At the GGA-PBEsol level, Na2HOBr (space group P21/m, monoclinic) shows a shear modulus (Hill average) of 11.80 GPa, a Young's modulus (Hill average) of 30.79 GPa, a Poisson's ratio (Hill average) of 0.305, a longitudinal speed of sound in a polycrystal of 3.822 km/s and a transverse speed of sound in a polycrystal of 2.026 km/s.
According to EAM (force field), Ag2Cu3 (space group I4/mmm, tetragonal) has a shear modulus (Hill average) of 28.00 GPa, a Young's modulus (Hill average) of 77.86 GPa, an elastic constant C11 of 145.6 GPa, an elastic constant C12 of 88.25 GPa, an elastic constant C13 of 120.0 GPa and an elastic constant C33 of 138.8 GPa.
According to PET-MAD-S 1.6 (machine-learned potential), Ti3NbC2N2 (space group R3m, rhombohedral) has a shear modulus (Hill average) of 154.7 GPa, a Young's modulus (Hill average) of 385.1 GPa, an elastic constant C11 of 448.9 GPa, an elastic constant C12 of 141.1 GPa, an elastic constant C13 of 165.9 GPa and an elastic constant C33 of 415.4 GPa.
At the MACE-MPA-0 (machine-learned potential) level, Nb2Ir6AlSi3 (space group I4mm, tetragonal) shows a shear modulus (Hill average) of 102.2 GPa, a Young's modulus (Hill average) of 272.9 GPa, a highest zone-centre vibration of the computed cell of 391.4 cm⁻¹, an energy of mixing from NbIr3Al2 and NbIr3Si2 in the P4/mmm structure of -10.04 meV/atom, a Poisson's ratio (Hill average) of 0.335 and a longitudinal speed of sound in a polycrystal of 5.380 km/s.
At the PET-OMat-S (machine-learned potential) level, FeRu2B3 (space group R32) shows a shear modulus (Hill average) of 167.1 GPa, a Young's modulus (Hill average) of 420.9 GPa, a highest zone-centre vibration of the computed cell of 635.1 cm⁻¹, an energy of mixing from RuB and FeB in the P-6m2 structure of 37.71 meV/atom, a Poisson's ratio (Hill average) of 0.259 and a longitudinal speed of sound in a polycrystal of 7.813 km/s.
At the MACE-MPA-0 (machine-learned potential) level, SrIrBN (space group P4/nmm) shows a shear modulus (Hill average) of 44.22 GPa, a Young's modulus (Hill average) of 116.8 GPa, an elastic constant C11 of 181.3 GPa, an elastic constant C12 of 106.0 GPa, an elastic constant C13 of 57.94 GPa and an elastic constant C33 of 179.5 GPa.
According to MEAM (force field), CoCu6 (space group R-3m, rhombohedral) has a shear modulus (Hill average) of 55.25 GPa, a Young's modulus (Hill average) of 148.2 GPa, an elastic constant C11 of 250.1 GPa, an elastic constant C12 of 116.4 GPa, an elastic constant C13 of 101.2 GPa and an elastic constant C33 of 259.0 GPa.
According to PET-OMAD-S (machine-learned potential), Zn4Sn2SiGeN8 (space group Pm, monoclinic) has a shear modulus (Hill average) of 78.90 GPa, a Young's modulus (Hill average) of 203.8 GPa, a highest zone-centre vibration of the computed cell of 790.3 cm⁻¹, a Poisson's ratio (Hill average) of 0.292, a longitudinal speed of sound in a polycrystal of 6.604 km/s and a transverse speed of sound in a polycrystal of 3.581 km/s.
At the GGA-PBEsol level, La4Bi2AsN2 (space group C2/m, monoclinic) shows a shear modulus (Hill average) of 19.64 GPa, a Young's modulus (Hill average) of 50.16 GPa, a Poisson's ratio (Hill average) of 0.277, a longitudinal speed of sound in a polycrystal of 3.098 km/s, a transverse speed of sound in a polycrystal of 1.721 km/s and an elastic Debye temperature of 183.8 K.
At the MEAM (force field) level, MnFeCoNi (space group P3m1, trigonal) shows a shear modulus (Hill average) of 63.86 GPa, a Young's modulus (Hill average) of 171.3 GPa, an elastic constant C11 of 274.1 GPa, an elastic constant C12 of 141.6 GPa, an elastic constant C13 of 123.5 GPa and an elastic constant C33 of 298.3 GPa. In experiments on MnFeCoNi (Fm-3m), the shear modulus is 77 GPa (polycrystal).
At the PET-OMat-S (machine-learned potential) level, NiOsAl4B4 (space group P4/m, tetragonal) shows a shear modulus (Hill average) of 119.0 GPa, a Young's modulus (Hill average) of 298.8 GPa, a highest zone-centre vibration of the computed cell of 817.0 cm⁻¹, an energy of mixing from NiAl2B2 and OsAl2B2 in the P4/mbm structure of 2.464 meV/atom, a Poisson's ratio (Hill average) of 0.255 and a longitudinal speed of sound in a polycrystal of 7.448 km/s.
According to r²SCAN, Sc2Fe3Al (space group P63/mmc) (remark: doubtful) has a shear modulus (Hill average) of 62.92 GPa, a Young's modulus (Hill average) of 156.2 GPa, an elastic constant C11 of 210.8 GPa, an elastic constant C12 of 68.43 GPa, an elastic constant C13 of 43.10 GPa and an elastic constant C33 of 180.4 GPa.
At the MACE-MPA-0+D3(BJ) (machine-learned potential) level, GeSbSe (space group C2/m, monoclinic) shows a shear modulus (Hill average) of 11.98 GPa, a Young's modulus (Hill average) of 32.09 GPa and a Poisson's ratio (Hill average) of 0.340.
According to MACE-MPA-0 (machine-learned potential), Ag6CuPt7 (space group Amm2, orthorhombic) has a shear modulus (Hill average) of 47.64 GPa, a Young's modulus (Hill average) of 128.4 GPa, a highest zone-centre vibration of the computed cell of 174.9 cm⁻¹, an energy of mixing from Ag3Cu4 and Ag3Pt4 in the I4/mmm structure of -31.00 meV/atom, a Poisson's ratio (Hill average) of 0.348 and a longitudinal speed of sound in a polycrystal of 3.668 km/s.
According to PET-MAD-S 1.6 (machine-learned potential), SrPdRuGe2 (space group I-4m2, tetragonal) has a shear modulus (Hill average) of 47.82 GPa, a Young's modulus (Hill average) of 118.4 GPa, an elastic constant C11 of 157.6 GPa, an elastic constant C12 of 52.79 GPa, an elastic constant C13 of 52.82 GPa and an elastic constant C33 of 81.44 GPa.
At the rVV10 level, ZrTeS4 (space group P2/m, monoclinic) shows a shear modulus (Hill average) of 22.21 GPa, a Young's modulus (Hill average) of 55.32 GPa and a Poisson's ratio (Hill average) of 0.245.
According to MACE-MPA-0 (machine-learned potential), Cu2InSb (space group Pmc21) has a shear modulus (Hill average) of 15.34 GPa, a Young's modulus (Hill average) of 42.86 GPa, a highest zone-centre vibration of the computed cell of 164.8 cm⁻¹, a Poisson's ratio (Hill average) of 0.397, a longitudinal speed of sound in a polycrystal of 3.348 km/s and a transverse speed of sound in a polycrystal of 1.384 km/s.
At the PET-OMat-S (machine-learned potential) level, Y2Zn2Al (space group P4/mbm) shows a shear modulus (Hill average) of 29.43 GPa, a Young's modulus (Hill average) of 76.69 GPa, an elastic constant C11 of 110.4 GPa, an elastic constant C12 of 28.02 GPa, an elastic constant C13 of 57.86 GPa and an elastic constant C33 of 75.24 GPa.
According to EAM (force field), Co5Ni4Cu3 (space group Cm, monoclinic) has a shear modulus (Hill average) of 67.69 GPa, a Young's modulus (Hill average) of 177.9 GPa, a Poisson's ratio (Hill average) of 0.314, a longitudinal speed of sound in a polycrystal of 5.310 km/s, a transverse speed of sound in a polycrystal of 2.766 km/s and an elastic Debye temperature of 411.1 K.
At the PET-MAD-S 1.6 (machine-learned potential) level, Mg2CdS2Se (space group Cmc21, orthorhombic) shows a shear modulus (Hill average) of 17.98 GPa, a Young's modulus (Hill average) of 48.67 GPa, a Poisson's ratio (Hill average) of 0.353, a longitudinal speed of sound in a polycrystal of 4.815 km/s, a transverse speed of sound in a polycrystal of 2.293 km/s and an elastic Debye temperature of 264.0 K.
According to r²SCAN, Mg6STe5 (space group C2/m, monoclinic) has a shear modulus (Hill average) of 35.79 GPa, a Young's modulus (Hill average) of 87.69 GPa, a Poisson's ratio (Hill average) of 0.225, a longitudinal speed of sound in a polycrystal of 4.704 km/s, a transverse speed of sound in a polycrystal of 2.802 km/s and an elastic Debye temperature of 316.8 K.
According to PET-OMAD-S (machine-learned potential), BaMgAu2Zn (space group I-4m2, tetragonal) has a shear modulus (Hill average) of 18.00 GPa, a Young's modulus (Hill average) of 48.84 GPa, an elastic constant C11 of 72.85 GPa, an elastic constant C12 of 45.22 GPa, an elastic constant C13 of 48.37 GPa and an elastic constant C33 of 85.11 GPa.
At the PET-MAD-S 1.6 (machine-learned potential) level, LaY5P6 (space group C2/m, monoclinic) shows a shear modulus (Hill average) of 55.77 GPa, a Young's modulus (Hill average) of 135.5 GPa, a highest zone-centre vibration of the computed cell of 299.8 cm⁻¹, a Poisson's ratio (Hill average) of 0.215, a longitudinal speed of sound in a polycrystal of 5.857 km/s and a transverse speed of sound in a polycrystal of 3.530 km/s.
At the PET-OMAD-S (machine-learned potential) level, Ca2ScAg3 (space group P4/mmm) shows a shear modulus (Hill average) of 23.61 GPa, a Young's modulus (Hill average) of 61.30 GPa, an elastic constant C11 of 72.37 GPa, an elastic constant C12 of 42.58 GPa, an elastic constant C13 of 37.01 GPa and an elastic constant C33 of 77.69 GPa.
According to PET-OMat-S (machine-learned potential), CoPd5HfGe4 (space group Amm2, orthorhombic) has a shear modulus (Hill average) of 38.45 GPa, a Young's modulus (Hill average) of 106.1 GPa, a highest zone-centre vibration of the computed cell of 276.2 cm⁻¹, a Poisson's ratio (Hill average) of 0.379, a longitudinal speed of sound in a polycrystal of 4.413 km/s and a transverse speed of sound in a polycrystal of 1.947 km/s.
According to PET-OMat-S+D3(BJ) (machine-learned potential), In2Ga2AlN5 (space group Cm, monoclinic) has a shear modulus (Hill average) of 83.16 GPa, a Young's modulus (Hill average) of 211.9 GPa, a Poisson's ratio (Hill average) of 0.274 and a Vickers hardness (empirical estimate) of 12.56 GPa.
At the SevenNet-0 (machine-learned potential) level, Zr5VRu4 (space group P4/mmm, tetragonal) (remark: not the ground state) shows a shear modulus (Hill average) of 26.21 GPa, a Young's modulus (Hill average) of 74.79 GPa, an elastic constant C11 of 209.7 GPa, an elastic constant C12 of 150.8 GPa, an elastic constant C13 of 150.1 GPa and an elastic constant C33 of 208.4 GPa.
According to GGA-PBEsol, Y2NiF8 (space group C2/m, monoclinic) has a shear modulus (Hill average) of 39.35 GPa, a Young's modulus (Hill average) of 103.7 GPa, a largest spin moment on one atom of 1.677 μB, a Poisson's ratio (Hill average) of 0.317, a longitudinal speed of sound in a polycrystal of 5.670 km/s and a transverse speed of sound in a polycrystal of 2.933 km/s.
According to PET-OMat-S (machine-learned potential), HfFe5 (space group F-43m) has a shear modulus (Hill average) of 69.04 GPa, a Young's modulus (Hill average) of 181.0 GPa, an elastic constant C11 of 240.2 GPa, an elastic constant C12 of 119.3 GPa, an elastic constant C44 of 75.48 GPa and a Poisson's ratio (Hill average) of 0.311.
At the r²SCAN level, KAgSe (space group P4/nmm, tetragonal) shows a shear modulus (Hill average) of 14.00 GPa, a Young's modulus (Hill average) of 36.61 GPa, an elastic constant C11 of 57.93 GPa, an elastic constant C12 of 13.02 GPa, an elastic constant C13 of 23.63 GPa and an elastic constant C33 of 49.44 GPa.
At the PET-OMat-S (machine-learned potential) level, Pd5Te (space group C2/m, monoclinic) shows a shear modulus (Hill average) of 32.18 GPa, a Young's modulus (Hill average) of 89.35 GPa, a Poisson's ratio (Hill average) of 0.388, a longitudinal speed of sound in a polycrystal of 4.004 km/s, a transverse speed of sound in a polycrystal of 1.710 km/s and an elastic Debye temperature of 225.6 K.
At the SevenNet-l3i5 (machine-learned potential) level, BaAgSn (space group P4/nmm, tetragonal) shows a shear modulus (Hill average) of 10.65 GPa, a Young's modulus (Hill average) of 28.50 GPa, an elastic constant C11 of 47.24 GPa, an elastic constant C12 of 12.33 GPa, an elastic constant C13 of 24.29 GPa and an elastic constant C33 of 52.14 GPa.